Simulation summary

HSE06 run on Mg₃Y₃IrAgCu (space group P3), neutral magnesium antisite on the yttrium site (Mg_{Y}), relative to the pure elements, supercell of 27 atoms (remark: doubtful: it includes the strain energy of another functional's geometry) finished: formation energy = 0.80 eV
HSE06+D3(BJ) run on ordered MoSe₁.₈Te₀.₂ (space group Cm), two-dimensional crystal, 1 monolayer (remark: doubtful) finished: IP = 5.77 eV
r2SCAN run on VNbO₄ (space group Pmma) finished: volume per atom = 17.9 Å3/atom
PBEsol run on Ni₃Pt₅Pd₆Al₂ (space group C2) finished: volume per atom = 13.8 Å3/atom